First-principles data

At the HSE06+TS (on r2SCAN+rVV10's structures) level, monoclinic Al4Cr5Se12 [P2/m] (scheme: MBD-FI, parts: layers) shows a HSE06+TS exfoliation energy of 21.4 meV/Å². According to HSE06+TS (on r2SCAN+D4's structures), AlMo3Si2(NH)2(OH)N6 [Cm] (scheme: MBD-FI, parts: layers) has a HSE06+TS exfoliation energy of 131.7 meV/Å². At the HSE06+TS (on r2SCAN+U+rVV10's structures, with its gain from restacking) level, trigonal CrOF [P-3] (scheme: MBD-FI, parts: layers) shows a HSE06+TS exfoliation energy of 31.4 meV/Å². At the HSE06+TS (on r2SCAN+D4's structures) level, MoSiN3H [R3m] (scheme: MBD-FI, parts: layers) shows a HSE06+TS exfoliation energy of 63.8 meV/Å². According to HSE06+TS (on r2SCAN+rVV10's structures), rhombohedral Mo2Sb2O11 [R32] (scheme: MBD-FI, parts: layers) has a HSE06+TS exfoliation energy of 28.7 meV/Å². According to HSE06+TS (on r2SCAN+rVV10's structures), hexagonal TaHS2 [P-62c] (scheme: MBD-FI, parts: layers) has a HSE06+TS exfoliation energy of 27.1 meV/Å². According to HSE06+TS (on r2SCAN+U+rVV10's structures), rhombohedral Mn13V2O30 [R-3] (scheme: MBD-FI, parts: layers) has a HSE06+TS exfoliation energy of 23.5 meV/Å². According to HSE06+TS (on r2SCAN+rVV10's structures, with its gain from restacking), NbPo2 [P63/mmc] (scheme: MBD-FI, parts: layers) has a HSE06+TS exfoliation energy of 32.9 meV/Å².